Calculated properties

[HSE06 (relaxed in HSE06)] O-site N dopant in a-InGaZnO4 (3 K/ps quench), at an O site originally bonded to Ga at 1.84 Å, Ga at 1.86 Å, In at 2.20 Å (remark: a learned potential made the glass; not checked against measurements, and a related check on crystals missed; one site in one model): V_O filling energy per ½N2 (charge 0 vacant, -1 occupied, ε_F at the CBM, negative if energy is released) = -0.84 eV, V_O filling energy per ½N2 (charge +2 vacant, -1 occupied, ε_F at the CBM, negative if energy is released) = -2.73 eV